Computed values

clean monoclinic HfO2(001) slab, C atom (bonded to O, and to O and Hf of the surface) of intact adsorbed CO, adsorption density 0.95 nm⁻² by r2SCAN+rVV10 (remark: the surface is metastable, as it has a lower form; a bond of the surface opens) → C–O bond length 1.27 Å, interatomic distance of the C-O bond (adsorbate to substrate) 1.32 Å, interatomic distance of the C-Hf bond (adsorbate to substrate) 2.23 Å, height relative to the topmost heavy atom of the surface before adsorption 0.1 Å
interstitial H near the interface of HfSiO4 on Si(001), 0.1 Å into the Si from interface 1, the upper (001) face of Si against HfSiO4, bonded to 1 O at charge +1, bonded to 1 Si at charge -1, Fermi level at the VBM of Si, against H2 molecules by HISS (remark: one site in one model; its depth differs with its charge; not checked against measurements) → formation energy, charge state -1 1.84 eV
reaction HCOOH* → CHOH* + O* on Ru(0001) precovered with 1.3 hfac per nm², 1.59 nm² cell, hfac: hexafluoroacetylacetonate by r2SCAN+rVV10//rev-vdW-DF2 (remark: not checked against measurements; an adsorbed state may be short-lived) → ΔE of reaction with adsorbates at infinite separation -0.63 eV
C on O's site near the interface of amorphous SiO2 on amorphous InGaZnO4 (model 2), 3.7 Å into the amorphous InGaZnO4 from interface 1 by TASK (remark: one site in one model; shallow levels aren't counted; includes a wider rearrangement of the stack) → stable charge state at the a-InGaZnO4 VBM 6 e, defect charge state with the Fermi level at the conduction band edge of amorphous InGaZnO4 4 e
non-crystalline Ga-Zn oxide of metal composition Ga:Zn = 1:1, O atom (bonded to 1 Ga and 2 Zn; 3.41 Å from the defect) at an O vacancy holding two H (charge +2; as one H on metal and a hydroxyl; the missing O was bonded to 2 Ga and 1 Zn; nearest metals Ga at 1.8 Å, Zn at 2.2 Å, Ga at 2.9 Å, Zn at 3.1 Å and Ga at 3.2 Å) by LAK on r2SCAN geometries (remark: such values missed their lab check; a learned potential made the glass) → oxygen-17 quadrupolar coupling C_Q 5.16 MHz
gaseous RhBr3, name: rhodium tribromide by binary-encounter-Bethe (BEB) theory on G0W0 levels//ωB97X-D3(BJ) (remark: not checked against measurements; a ground state's spin is unsure) → total electron impact ionisation cross-section at 10 eV 0.0897 Å², total electron impact ionisation cross-section at 12 eV 1.30 Å², total electron impact ionisation cross-section at 15 eV 4.34 Å², total electron impact ionisation cross-section at 20 eV 8.89 Å², total electron impact ionisation cross-section at 30 eV 14.3 Å², total electron impact ionisation cross-section at 50 eV 18.2 Å²
adsorbed CH4 → adsorbed CH3 + adsorbed H on η2-CuAl(001) with Al/Cu termination, lattice axes labelled so that b < c < a by rev-vdW-DF2 (remark: this method missed its lab check) → forward barrier Ea,fwd, referenced to the adsorbed reactant 1.42 eV, ETS relative to the gas-phase reactant 1.29 eV
Mo replacing Ru at the coincidence interface of RuAl(110) with O-terminated α-quartz SiO2(0001), 1 solute per 1.26 nm², 10:6 surface unit cell match, twist angle 0°, SiO2 strain 1.1% and -1% by RPBE (remark: not checked against measurements; an idealized interface, with no sites tried inside the SiO2; the partner has distorted; the host has moments that may be an artifact; the interface was relaxed in a higher electronic state) → solute binding energy at the most stable site relative to a substitutional site in bulk RuAl, negative if bound -2.02 eV
Si–N bond-breaking reaction between HF and Si(NH2)2(OH)-NHSiH3 (silicon nitride in the cluster approximation) under aqueous conditions, etchant 1 mol dm⁻³, 1 additional explicit solvent water, associative mechanism by r2SCAN-D4/SMD//B3LYP-D4 (remark: this method missed its lab check; the change with temperature is unreliable; probably overstates the barrier, as another protonated group would leave first; ωB97M-V's Si-N barriers are far below those from measured etch rates) → common logarithm of the transition-state theory (TST) rate per bond per second in 1 molar etchant at 80 °C 3.2
V_O near the SiO2/4H-SiC interface, polar (0001) and (000-1) faces, interface 2 of a-SiO2 with the carbon face, (000-1), of 4H-SiC, depth 1.7 Å in the SiO2, site bonded to 2 Si, EF at VBM(4H-SiC), chemical potential from isolated O2 by HISS (remark: one site in one model; involves a charge that breaks a bond of the interface's own; not checked against measurements) → formation energy, charge state -1 8.99 eV, formation energy, charge state -2 12.87 eV
H-covered 2×2 GaP(001) surface, neutral B atom on Ga's site, a single H on every dimer, surface cell of 1.18 nm² by rev-vdW-DF2//r2SCAN+rVV10 (remark: r2SCAN+rVV10 missed its lab check) → segregation energy from the tenth atomic layer to the second atomic layer (negative if favourable) -0.13 eV, segregation energy from the tenth atomic layer to the fourth atomic layer (negative if favourable) -0.44 eV, segregation energy from the tenth atomic layer to the sixth atomic layer (negative if favourable) -0.01 eV, segregation energy from the tenth atomic layer to the eighth atomic layer (negative if favourable) -0.12 eV
cleavage of the Si–Si bond in the Si cluster model Si(SiH3)2(OH)-SiH3 by NH3 in water, explicit solvation by 3 further H2O, 1 mol dm⁻³ etchant, by an associative mechanism by DLPNO-CCSD(T)/CBS//B3LYP-D4 plus ωB97M-V/SMD solvation (remark: this method missed its lab check; no saddle was found, so a constrained structure stands in for it) → relative Gibbs energy of TS1 (Si-N formation, 25 °C, separated reactants taken as zero) 63.9 kJ mol⁻¹, relative Gibbs energy of TS2 (Si-Si cleavage, 25 °C, separated reactants = 0) 130.2 kJ mol⁻¹
(Sr, Ti) co-doped layered hexagonal AlN with 25% Sr and 25% Ti on the cation sites, layers held flat, fully relaxed Al24Sr12Ti12N48 supercell, one special quasi-random structure by LDA (remark: not checked against measurements) → lattice parameter a 3.545 Å, c 4.460 Å
SiO2-covered Si(001), Si dangling bond (backed by three Si, a model of the Pb1 centre) with added O (charge +1; 0.8 Å into the Si from the interface; nearest its centre are O at 0.8 Å, Si at 0.8 Å and Si at 2.3 Å) in a stack by PBEsol on HSE06 geometries (remark: atoms' shifts narrowly missed their lab check; one small model of the interface; the defect has rebonded away from its first site) → initial-state Si 2p XPS shift produced by the defect at a single atomic site 0.8 Å from its center 2.04 eV, initial-state Si 2p XPS shift produced by the defect at a single atomic site 2.3 Å from its center 0.97 eV, defect-induced ΔEB(Si 2p) (initial state, one atom 2.7 Å from the defect center, lower of 2 distinct values there) 0.56 eV, initial-state Si 2p BE shift due to the defect for the atom with the higher of 2 distinct values 2.7 Å from its center 0.66 eV, initial-state O 1s XPS shift produced by the defect at a single atomic site 3.1 Å from its center 0.63 eV, initial-state Si 2p XPS shift produced by the defect at a single atomic site 3.5 Å from its center 0.28 eV
titanium disilicide in P6_222, no. 180, C40 phase, pure shear stress on the (0001) plane in the [-12-10] direction by PBEsol → shear stress (true) at 1.4% applied shear strain 1.33 GPa, shear stress (true) at 3.5% applied shear strain 3.28 GPa, shear stress (true) at 7% applied shear strain 6.35 GPa, shear stress (true) at 10.5% applied shear strain 8.94 GPa, shear stress (true) at 14% applied shear strain 10.9 GPa, shear stress (true) at 17.5% applied shear strain 12.4 GPa
the reaction SiI3* → SiI2* + I* on Si-terminated HfSi(210) (axes b < c < a) by r2SCAN+rVV10//rev-vdW-DF2 (remark: the same calculation in rev-vdW-DF2 missed its lab check; an adsorbate has partly split; further bonds break past the saddle) → forward barrier Ea,fwd, referenced to the adsorbed reactant 0.02 eV
elementary step *SiCl2I2 → *SiClI2 + *Cl on the Ni/Si-terminated (010) facet of NiSi in the cell setting with b < a < c by harmonic transition-state theory on optB88-vdW//rev-vdW-DF2 (remark: the same calculation in rev-vdW-DF2 missed its lab check on barriers; the path may rise further; only an estimate, as no saddle converged) → base-10 logarithm of the forward reaction rate constant in s⁻¹ at 200 °C 10.6, base-10 logarithm of the forward reaction rate constant in s⁻¹ at 300 °C 10.8, base-10 logarithm of the forward reaction rate constant in s⁻¹ at 400 °C 11.0, log10 of the reverse rate coefficient in s⁻¹ per surface site at 300 °C, for unit coverages of the reacting species -0.8, common logarithm of the reaction probability per molecule striking the surface from the gas at 300 °C 0.0
rhombohedral bismuth(III) telluride, Ge_Te, site 6c, coordination 3 Bi + 2 Te, d_mean = 3.36 Å by DD-RSH-CAM (remark: a further charge may be stable; a charge may not be stable; this method missed its lab check) → q_max (stable charge states) 4 e
Si dangling bond (backed by two Si and one O) with added O near the interface of SiO2 on Si0.75Ge0.25(001) strained to Si, at a depth of 0.8 Å in the Si0.75Ge0.25 from interface 2 by HISS (remark: one site in one model; one charge is only metastable; a lower structure may be missing; the passivant also bonds to other atoms; the same calculation in HSE06 missed its lab check) → (+1/0) charge transition level above the VBM of Si0.75Ge0.25 -0.06 eV
monoclinic ZrO2 in P21/c, Sc on Zr's site next to Ti on Zr's site, charge 0, spin 1/2, about C1 symmetry, nucleus: O with 2 Zr at 2.05 to 2.07 Å and 1 Sc at 2.12 Å, 2.69 Å from the atom with the most spin by PBEsol on HSE06 geometries (remark: a lower, rearranged state exists) → ¹⁷O isotropic hyperfine coupling constant -6.49 MHz, ¹⁷O anisotropic hfi parameter (A∥ − a)/2 -14.9 MHz, eQV_zz/h at the ¹⁷O nucleus 1.33 MHz, site spin magnetisation (Voronoi-cell integration) 0.097 electrons
gas-phase ligand-exchange reaction Hf(N(CH3)2)4 + SiH(CH3)3 → HfH(N(CH3)2)3 + Si(CH3)3(N(CH3)2) by PW6B95-D3(BJ)//ωB97X-D3(BJ) (remark: not checked against measurements) → enthalpy change of the reaction at 298 K 39.5 kJ mol⁻¹
2H-aluminium nitride, V_N–Hf_Al pair, charge +1, spin 1/2, about Cs symmetry, nucleus: Al with 3 N at 1.86 to 1.89 Å, 2.98 Å from the atom with the most spin by DD-PBE0 on HSE06 geometries (remark: the isotropic part lacks core polarization) → ²⁷Al Fermi contact coupling A_iso -28.7 MHz, ²⁷Al anisotropic hyperfine constant b (A∥ = a + 2b) -2.14 MHz
elemental silver in Fm-3m, no. 225, Ti_Ag by r2SCAN → partial charge on titanium from Bader analysis 1.33 e, atomic magnetic moment of titanium 1.41 μ_B, nearest Ti–Ag separation 2.90 Å
rutile stannic oxide in P4_2/mnm, no. 136, N_O–N_O pair, charge 0, spin 1, about C2h symmetry, nucleus: O with 3 Sn at 2.04 to 2.08 Å, 2.66 Å from the atom with the most spin, mean of 2 alike by HSE06 → ¹⁷O isotropic hyperfine coupling constant 2.86 MHz, ¹⁷O anisotropic hfi parameter (A∥ − a)/2 -0.59 MHz, eQV_zz/h at the ¹⁷O nucleus 6.26 MHz, quadrupolar asymmetry parameter ηQ 0.07, site spin magnetisation (Voronoi-cell integration) 0.000 electrons, Ns↑ − Ns↓ in the atom's PAW sphere -0.001 electrons
rhombohedral Bi2Se3 in R-3m, Sn on Se's site, on the 6c site with 3 Bi neighbours at a mean 2.85 Å by r2SCAN+rVV10 (remark: a lower state may be missing) → number of unpaired electrons (q = +2) 0.0
the aqueous cleavage of the Si-C bond of SiF3-CH2Cl (a cluster model of a low-k film, as made or after a plasma) by OH⁻, 3 further explicit waters, etchant at 1 mol/L, associative path by r2SCAN-D4/SMD//B3LYP-D4 (remark: this method missed its lab check; no saddle was found, so a constrained structure stands in for it; in ωB97M-V/SMD it lies below a neighboring minimum, so is no barrier from that side) → ΔG at 25 °C from the separated reactants to the first transition state (Si–O bond formation with hydrogen transfer) 27.3 kJ mol⁻¹
non-crystalline In-Ga oxide of metal composition In:Ga = 1:5, O atom (bonded to 3 Ga; 2.61 Å from the defect) at interstitial H (charge -1; as H on metal; nearest metals Ga at 1.7 Å, Ga at 1.8 Å, Ga at 2.7 Å, Ga at 3.2 Å and Ga at 3.2 Å) by LAK on r2SCAN geometries (remark: such values missed their lab check; a learned potential made the glass; usually not the lowest form at this charge) → oxygen-17 quadrupolar coupling C_Q 5.53 MHz
metathesis reaction Mo(CH2CHCH2)4 + Si2H6 → MoH(CH2CHCH2)3 + CH2CHCH2SiH2SiH3 in the gas phase by PBE0-D3(BJ)//ωB97X-D3(BJ) (remark: not checked against measurements; part of the path wasn't followed, so the barrier may be higher) → activation enthalpy ΔH‡ at 298 K for the singlet pathway from isolated reactants 111.0 kJ mol⁻¹
Zn-doped InAlP2 (P-4m2, 1.4×10²¹ cm⁻³, 12.5% of Al sites substituted), chemically ordered alloy, periodic neutral impurities, r2SCAN lattice of the undoped host, spin-orbit coupling neglected by r2SCAN (remark: the same calculation in HSE06 missed its lab check) → calculated Δ(EC − EV) on doping for the host-like band edges -0.007 eV
amorphous In-Ga oxide (In:Ga = 3:1), O atom (bonded to 3 In and 1 Ga; 2.60 Å from the defect) at an O vacancy holding one H (charge -1; as H on metal; the missing O was bonded to 3 In and 1 Ga; nearest metals Ga at 1.7 Å, In at 1.9 Å, In at 2.4 Å, In at 2.5 Å and In at 3.6 Å) by LAK on r2SCAN geometries (remark: such values missed their lab check; a learned potential made the glass; it may ionize in a larger cell; metals trap two of the electrons, and in HSE06 such forms are almost never as stable as charge +1) → oxygen-17 quadrupolar coupling C_Q 1.73 MHz
OH-terminated amorphous InGaZnO4 (6.9 OH nm⁻²), Sn atom (in C5H14NOSn; bonded to O, C and N, and to 2 O of the surface) of the adsorbed product of the step O-Sn(iPr)(NMe2)2* + H2O → O-Sn(iPr)(NMe2)(OH)* + HNMe2 (earlier: Sn(iPr)(NMe2)3 binds at O-H and loses NMe2 as HNMe2), adsorption density 0.86 nm⁻² by r2SCAN on r2SCAN+rVV10 geometries (remark: one small patch, and a learned potential made the glass; the surface is metastable, as it has a lower form; the product may have lower forms) → ground-state Bader charge of Sn 2.13 e, net Bader charge of the core-ionized tin atom, core-hole charge included 2.34 e, core-hole-induced increase in the adsorbate's Bader electron count (overestimates CT) 0.32
HfO2:Ho (Pca2₁, 12.5% cation-site substitution, 3.12% of O sites vacant for charge balance), fully relaxed Hf28Ho4O62 supercell, one special quasi-random structure by LDA (remark: not checked against measurements) → isotropic aggregate bulk modulus, (KV + KR)/2 224 GPa, shear modulus G (VRH) 94 GPa